First-principles data

1. Tl2YBiS4 (P2/m, No. 10): r2SCAN+rVV10 effective mass of electrons at an angle of 2° to [101] 0.18 m_0, electron effective mass along b 0.21 m_0, effective mass of electrons at an angle of 8° to [10−1] 0.78 m_0
2. NaSbBr2Cl4 (P42/m, No. 84): r2SCAN+rVV10 m_e* in the ab plane 1.7 m_0, electron effective mass along c 2.8 m_0
3. MgSn2F6 (P21/c, No. 14): r2SCAN meta-GGA electron effective mass along b 0.97 m_0, electron m* at 8° relative to the a axis 1.0 m_0, effective electron mass at 8° to the ab-plane normal 1.9 m_0
4. RbK(O2)2 (C2/m): r2SCAN meta-GGA effective electron mass m*_e (∥ [10−1]) 0.95 m_0, effective electron mass m*_e (∥ [101]) 2.3 m_0, electron effective mass along b 4.3 m_0
5. K3Pr3ZrS8 (R-3m): r2SCAN+rVV10 m_e* in the ab plane 0.51 m_0, electron effective mass along c 1.9 m_0
6. CuSbTe2 (copper antimony ditelluride) (Pnma, No. 62): r2SCAN+rVV10 effective electron mass in the a direction 0.24 m_0, electron effective mass along b 0.46 m_0, electron effective mass along c 0.53 m_0
7. CuCrO4 (copper(II) chromate) (Imma, No. 74): r2SCAN+rVV10 effective electron mass in the a direction 1.8 m_0
8. CsYI4 (C2/c, No. 15): r2SCAN+rVV10 electron effective mass in a direction tilted 7 degrees from the c axis 1.1 m_0, electron effective mass along b 3.8 m_0, m_e* at 7° from the (100) plane normal 5.3 m_0